Li2Ag4Te3(01-12) surface (space group P-3m1, no. 164) by r²SCAN+D4 -> surface energy σ 0.3 J m⁻²
Bi2TiO5 (space group Cmc21), (310) surface by r²SCAN -> surface energy σ 0.6 J m⁻²
Ca8FeGe(109) surface (space group P4/nmm, no. 129) by r²SCAN -> surface energy σ 0.6 J m⁻²
Hf7Cu10(110) surface (space group Cmce, no. 64) by r²SCAN -> surface energy σ 2.1 J m⁻²
HfSnS3(021) surface (space group Cmc21, no. 36) by r²SCAN+rVV10 -> surface energy σ 0.4 J m⁻²
chalcopyrite AgInS2 (space group I-42d), (211) surface by r²SCAN+rVV10 -> surface energy σ 0.7 J m⁻²
Ca3Mg6SnGeSi3(10-14) surface (space group P63, no. 173) by r²SCAN (remark: may be polar) -> surface energy σ 1.0 J m⁻²
ZnHf2Zr3Ta2O16(41-1) surface (space group P-1, no. 2) by r²SCAN -> surface energy σ 1.1 J m⁻²
indium thiobromide(001) surface (space group Pmmn, no. 59) by r²SCAN -> surface energy σ 0.0 J m⁻²
CaRh2As2(103) surface (space group I4/mmm, no. 139) by r²SCAN -> surface energy σ 0.5 J m⁻²
Sc7B8O3(0001) surface (space group P-6m2, no. 187) by r²SCAN -> surface energy σ 1.7 J m⁻²
Sn4Ge4SeS7(102) surface (space group P21, no. 4) by r²SCAN+rVV10 -> surface energy σ 0.5 J m⁻²
CsAuSi2Br6(110) surface (space group Pa-3, no. 205) by r²SCAN -> surface energy σ 0.1 J m⁻²
dilithium oxide(001) surface (space group I41/amd, no. 141) by r²SCAN -> surface energy σ 0.7 J m⁻²
TiTc2Se(001) surface (space group P4/nmm, no. 129) by r²SCAN -> surface energy σ 0.1 J m⁻²
Cu2In3Sn(111) surface (space group Fmm2, no. 42) by r²SCAN -> surface energy σ 0.6 J m⁻²